First-principles data

Formula, Symmetry, Case, Functional, Remark, Result
α-cristobalite SiO2(101) with a single-silanol density of 4.9 × 10^14 cm⁻², -, "etch step (*O)3Si(OH) + SF4(g) → (*O)3SiF + SF3(OH)(g) (SF4 replacing OH), surface unit cell of 1.63 nm²", rev-vdW-DF2//r2SCAN+rVV10, not checked against measurements, "adsorption energy before reaction (negative if bound) -0.38 eV; reaction energy (from the separated reactants to the separated products) -0.49 eV; reaction energy (from the separated reactants to the separated products, at the best site found) -0.59 eV; reaction energy (from the separated reactants to the adsorbed products, before desorption) -0.44 eV; desorption energy of the gaseous product -0.05 eV"
a free-standing (011) film of 8 cation layers cut from polar orthorhombic (Pca21) Hf0.5Zr0.5O2, -, "polar axis c, Hf and Zr in alternate planes, with 1 × (O replaced by NH) on each face per 37 Å² cell, faces named by its polarization as cut", HSE06 on r2SCAN+rVV10 geometries, not checked against measurements, energy of the crystal that it was cut from relative to the bulk monoclinic (P21/c) phase 66.5 meV per cation
"Cu (111), bare", -, "reaction [C5H9O2]* + HfCp(NMe2)3 → NMe2* + [C5H9O2]Hf(C5H5)(NMe2)2* (HfCp(NMe2)3 = (cyclopentadienyl)tris(dimethylamido)hafnium) at a full inhibitor layer of pivalic acid (bound by tBuCOOH → C5H9O2* + ½ H2; 3.4 per nm²), less one molecule per cell,, 1.48 nm² surface unit cell, gas-phase pressure of 10 Pa", transition-state theory on optB88-vdW//r2SCAN+rVV10, not checked against measurements; a lower path may exist; with estimated vibrations, log10 of the rate constant of the reaction from the adsorbed state in s⁻¹ (250 °C) -3.8
gas-phase reaction InMe2(dmp) + NH3 → InMe2(NH2) + NMe2Pr, -, dmp: 3-dimethylaminopropyl, PBE0-D3(BJ), -, magnitude of the transition state's imaginary frequency 1419 cm-1; N-H distance in the transition state (breaking bond) 1.255 Å; In-C distance in the transition state (breaking bond) 2.797 Å; C-H distance in the transition state (forming bond) 1.476 Å; In-N distance in the transition state (forming bond) 2.234 Å
"thermal ALD of TaSi2 on Si-terminated TaSi2(10-12) from Ta(CH3)3Cl2, then SiH2Cl2", -, "doses: 10 Pa for 2 s then 100 Pa for 10 s, with 5 s purges", a mean-field microkinetic model on rev-vdW-DF2 (worse than guessing on published processes), "this model missed its lab check; the model has no sink for the precursor's carbon, so any that stays limits growth; no sign that the precursor is stable; some by-products' volatility is assumed; whether it grows is reversed if a metal atom can join or leave the film with one halogen; saturation is unsure, as dense layers rebuild the surface; the precursor may go on decomposing, so the real window may end far lower; the film may be impure", highest temperature of the ALD window (scanned from 50 to 400 °C) 400 °C
"disordered RuO2 layer on Ru(0001), with 3.8 OH per nm² (a model of ruthenium's native oxide)", -, "reaction O-H* + SiMe3(NMe2) → O-SiMe3* + HNMe2 (SiMe3(NMe2) = (dimethylamino)trimethylsilane), 1.57 nm² cell, gas at 10 Pa", transition-state theory on rev-vdW-DF2//r2SCAN+rVV10, this method missed its lab check on sticking probabilities; a structure isn't fully relaxed; includes a change of the surface's moments; includes a rearrangement of the surface; its electronic state is in doubt; one patch of a glass that a learned potential made; other bonds change too; with estimated vibrations, "log10 of the net rate per site in s⁻¹, ignoring competing reactions (150 °C) 2.5; log10 of the net rate per site in s⁻¹, ignoring competing reactions (250 °C) 1.9; log10 of the net rate per site in s⁻¹, ignoring competing reactions (350 °C) 1.5; log10 of the net rate per site in s⁻¹, ignoring competing reactions (450 °C) 1.2"
Al(N(CH3)2)F* → Al(N(CH3)2)* + F* on the Al/Co-terminated CoAl(110) surface, -, -, r2SCAN+rVV10//rev-vdW-DF2, this method puts whole depositions too far uphill; the slab's lower magnetic state isn't used, reaction energy (each species adsorbed separately) 0.70 eV
wurtzite AlN with Mg on 8.33% of the cation sites and Si on 8.33% of the cation sites, -, "(0001) film at 0% biaxial strain, one quasi-random Al40Mg4Si4N48 cell, single domain", r2SCAN, not checked against measurements, elastic constant C11 390 GPa; elastic constant C12 133 GPa; elastic constant C13 104 GPa; elastic constant C33 362 GPa; elastic constant C44 118 GPa
β-silicon nitride, #176, "Ta-for-Si substitution (Ta_Si), overall spin moment 1 μB when the defect charge is 0, 0 μB when it is -1", r2SCAN + one-dimensional multiphonon theory with HSE06 coupling, "the spin is unsure; a lower electronic state was found; depends on where the coupling is taken; such values missed their lab check badly, and real capture can be far faster", direct multiphonon capture cross-section at 300 K (electron capture at charge 0) 2.6e-14 cm²
gallium arsenide, -, "Ga vacancy (V_Ga), charge 0, spin 3/2, about C3v symmetry, nucleus: As with 4 Ga at 2.45 to 2.47 Å, 7.96 Å from the atom with the most spin, mean of 3 alike", HSE06, the isotropic part lacks core polarization; in a test radical the isotropic part was over 25% off the all-electron value, isotropic ⁷⁵As hyperfine coupling a 7.50 MHz; axial ⁷⁵As hyperfine coupling b (A∥ = a + 2b) 4.83 MHz
[BiCl(H2O)7]²⁺ dissolved in water, -, "CN 8 dodecahedron, mult. = 1", B3LYP-D4/C-PCM with no outer waters, -, highest harmonic wavenumber 3830 cm-1
C2(ads) → 2 C(ads) on Mo3Si(110) (Si termination), -, -, harmonic transition-state theory on optB88-vdW//rev-vdW-DF2, the same calculation in rev-vdW-DF2 missed its lab check on barriers, "log10 of the forward rate constant in s⁻¹ (200 °C) -5.4; log10 of the forward rate constant in s⁻¹ (300 °C) -2.2; log10 of the forward rate constant in s⁻¹ (400 °C) 0.1; log10 of the backward rate constant in s⁻¹ (300 °C, per site at unit coverages) 10.0"
isolated system of one neutral lithium atom and one neutral xenon atom, -, "pair energy minus the sum of the isolated-atom energies, lowest state found", scalar-relativistic CCSD(T), not checked against measurements, interaction energy (0.45 Å apart) 518.3 eV; interaction energy (0.5 Å apart) 397.6 eV; interaction energy (0.6 Å apart) 241.1 eV; interaction energy (0.7 Å apart) 150.6 eV; interaction energy (0.8 Å apart) 97.72 eV; interaction energy (0.9 Å apart) 66.26 eV
InGaZnO4 in the amorphous state, -, "O atom (bonded to 1 In, 1 Ga and 2 Zn; 2.75 Å from the defect) at interstitial H (charge +1; as a hydroxyl; nearest metals Ga at 2.5 Å, Zn at 2.5 Å, Zn at 2.7 Å, Ga at 2.8 Å and Ga at 3.0 Å)", LAK on r2SCAN geometries, such values missed their lab check; a learned potential made the glass; includes a lasting rearrangement of the glass, quadrupole coupling C_Q of ¹⁷O -2.43 MHz
the gas-phase dissociative ionization e⁻ + SnCl2(thf) → SnCl2⁺ + THF + 2 e⁻, -, thf: tetrahydrofuran, ωB97M-V//ωB97X-D3(BJ), not checked against measurements, thermochemical threshold energy at 0 K 10.84 eV
amorphous Al2O3 with 7.2 F per nm², -, "ligand transfer F* + Hhfac → hfac* + HF, which hands hfac to a top Al atom (originally bonded to 2 O and 2 F), 1.11 nm² cell", RPBE//r2SCAN+rVV10, "r2SCAN+rVV10 missed its lab check on barriers; a lower path may exist; one patch of a glass that a learned potential made; the barrier may be largely the molecule's release from another site; the surface is metastable, as it has a lower form", activation barrier (from the adsorbed state) 1.29 eV; transition-state energy (relative to the separated reactants) 1.00 eV; reverse barrier (from the adsorbed products) 0.57 eV
zinc oxide, -, "Si-for-Zn substitution (Si_Zn), direction-averaged, q = +2, n_def = 1e20 cm⁻³, carrier-phonon scattering not included", PBEsol (partly with r2SCAN force constants) + T-matrix and Boltzmann transport, the same calculation in r2SCAN missed its lab check on dopants that give free carriers; the defect's scattering is probably a little low, lattice thermal conductivity at 300 K (with only the defect's force-constant change) 34.3 W/(m K)
single Ta adatom on the Si-terminated surface of the CuAl2-type Ta2Si(211) slab, -, unreconstructed surface, RPBE + transition-state theory with r2SCAN vibrations, "the same calculation in r2SCAN missed its lab check on pure metals' adatoms; its lowest form is Ta on Si's site plus Si adatom; another, rearranged cut of this plane is lower; this ideal face wouldn't be stable in equilibrium", "log10 of the defect's own diffusion coefficient in cm²/s at 300 °C (along [-111]) -13.6; log10 of the surface mass-transport diffusivity δD in cm³/s at 100 °C (along [-111], stoichiometric crystal) -41.8; log10 of the surface mass-transport diffusivity δD in cm³/s at 300 °C (along [-111], stoichiometric crystal) -30.9; log10 of the surface mass-transport diffusivity δD in cm³/s at 400 °C (along [-111], stoichiometric crystal) -27.9"
gaseous RuOF4, -, name: tetrafluorooxoruthenium, ωB97M-V//ωB97X-D3(BJ), a ground state's spin is unsure, change in the anion's energy on relaxing from the neutral's geometry -0.97 eV
SiClN(C(CH3)(NCH3))(CH3)* → SiN(C(CH3)(NCH3))(CH3)* + Cl* on the Ru/Si-terminated (110) surface of CsCl-type RuSi, -, -, rev-vdW-DF2, the surface itself rearranges, Si-Cl distance in the transition state (breaking bond) 2.90 Å; magnitude of the transition state's imaginary frequency (rigid slab) 123 cm-1; net Bader charge on the adsorbate in the transition state -0.19 e; zero-point correction to the forward barrier -0.02 eV
"HexSH adsorbed on amorphous Si2N2O with 1.7 NH2, 3.4 OH and 3.4 NH per nm²", -, associative (non-dissociative) adsorption at 0.85 nm⁻², r2SCAN+rVV10, "one small patch, and a learned potential made the glass; the surface is metastable, as it has a lower form", "shortest hydrogen bond (S-H···O, from the adsorbate's H to the acceptor) 1.92 Å; largest change in S-C bond length on adsorption 0.015 Å; largest change in S-H bond length on adsorption 0.010 Å"
O vacancy near the amorphous Al2O3/amorphous InGa3Zn2O8 interface, -, "0.8 Å into the amorphous InGa3Zn2O8 from interface 2, total charge 0, reaction: the O vacancy + H2 → 2 H on its cations", r2SCAN + transition-state theory with a kT/h prefactor, one path at one site in one model; not checked against measurements, log10 of the zero-point-corrected reverse rate per second (at 125 °C) -4.1; log10 of the zero-point-corrected reverse rate per second (at 400 °C) 3.1
PdH⁺ formation from gas-phase PdH2 (e⁻ + PdH2 → PdH⁺ + H + 2e⁻), -, -, PBE0-D3(BJ)//ωB97X-D3(BJ), "not checked against measurements; a species has a lower, rearranged form", thermochemical threshold energy at 0 K 9.86 eV
fragmentation of adsorbed COOH into CO and OH adspecies on Si-terminated NiSi2(111), -, -, harmonic transition-state theory on optB88-vdW//rev-vdW-DF2, the same calculation in rev-vdW-DF2 missed its lab check on barriers, "log10 of the forward rate constant in s⁻¹ (200 °C) 6.2; log10 of the forward rate constant in s⁻¹ (300 °C) 7.3; log10 of the forward rate constant in s⁻¹ (400 °C) 8.1; log10 of the backward rate constant in s⁻¹ (300 °C, per site at unit coverages) 2.2"
gaseous germanium tetraiodide (GeI4), -, "I atom (bonded to Ge; one of 4 alike), molecule in isolation", r2SCAN ΔSCF on r2SCAN+rVV10 geometries, -, "core-level I 3d5/2 binding energy (from the vacuum level, calibrated to one measured line) 626.42 eV; core-level I 3d5/2 binding-energy shift (relative to I bonded to H in gaseous HI) -1.14 eV; initial-state part of the I 3d5/2 shift (relative to I bonded to H in gaseous HI) 0.22 eV; final-state (screening) part of the I 3d5/2 shift (relative to I bonded to H in gaseous HI) -1.36 eV"
the gas-phase dissociative electron attachment e⁻ + NiCl(NH2) → Ni(NH2)⁻ + Cl, -, -, PBE0-D3(BJ)//ωB97X-D3(BJ), not checked against measurements; a ground state's spin is unsure, thermochemical threshold energy at 0 K 3.49 eV
Ca in place of Pb at the head-to-tail 90° domain wall on (101) in tetragonal PbTiO3, -, "charge 0, defect at (0, 0, 0) of the non-polar parent's cell, one defect per 89 Å² of wall", PBEsol on r2SCAN+rVV10 geometries, not checked against measurements, binding energy to the wall (positive if they attract) 0.001 eV; size of its energy difference between the two domains 0.002 eV
gas-phase reaction Mg(acac)2(py) → Mg(acac)2 + pyridine, -, "acac: acetylacetonato, py: pyridine", a collision-limit estimate on ωB97M-V//PBE0-D3(BJ), not checked against measurements, log10 of an upper bound on the high-pressure rate constant in s⁻¹ (200 °C) 11.3; log10 of an upper bound on the high-pressure rate constant in s⁻¹ (300 °C) 12.6
SiI2* on Si/Ti-terminated Ti5Si3(0001), -, -, RPBE//rev-vdW-DF2, "the same calculation in rev-vdW-DF2 missed its lab check; the program warned about an electronic state; some starts fell apart, so it may be short-lived", "adsorption energy (negative if bound) -2.80 eV; formation energy (against HI(g), SiH4(g) and H2(g)) -2.83 eV"
gas-phase oxidative addition Ru(chd)(CO)2 + HI → RuH(chd)I(CO)2, -, "chd: 1,3-cyclohexadiene", r2SCAN-D4//ωB97X-D3(BJ), "the same calculation in ωB97M-V missed its lab check on transition metals' reaction enthalpies; a species has a lower, rearranged form; the path may end in a higher isomer of the product", reaction enthalpy at 298 K -137.5 kJ/mol
gaseous GaFI, -, name: fluoroiodogallium, ωB97X-D3(BJ), -, Hirshfeld charge on the Ga atom 0.42 e; Hirshfeld charge on the F atom -0.31 e; Hirshfeld charge on the I atom -0.11 e; Hirshfeld spin population on the Ga atom 0.65; Hirshfeld spin population on the F atom 0.08; Hirshfeld spin population on the I atom 0.26
an isolated pair of neutral Ta and Pt atoms, -, "lowest electronic state found, relative to the separate atoms", scalar-relativistic LDA, "not checked against measurements; lacks spin-orbit coupling, which matters here", interaction energy (1.8 Å apart) -2.418 eV; interaction energy (2 Å apart) -6.001 eV